| formula | system | method | remark | log₁₀ of the net reaction rate per surface site (s⁻¹) at 150 °C, side reactions ignored | log₁₀ of the net reaction rate per surface site (s⁻¹) at 250 °C, side reactions ignored | log₁₀ of the net reaction rate per surface site (s⁻¹) at 350 °C, side reactions ignored |
|---|---|---|---|---|---|---|
| methylated amorphous SiO₂ as a model for SiOCH, with 2.8 Si–CH₃ nm⁻² and 1.4 OH nm⁻² | reaction [CH2O3S]H* + RuO4 → [CH2O3S]ORuO2(OH)* at a full inhibitor layer of methanesulfonic acid (bound by MeSO3H + OH* → CH3SO3* + H2O; 0.7 per nm²), 1.45 nm² cell, gas at 10 Pa | transition-state theory on ωB97M-V//r2SCAN+rVV10 | not checked against measurements; an unconfirmed saddle; its electronic state is in doubt; one patch of a glass that a learned potential made; the slab may have a lower form; with estimated vibrations | -13.8 | -11.1 | -9.3 |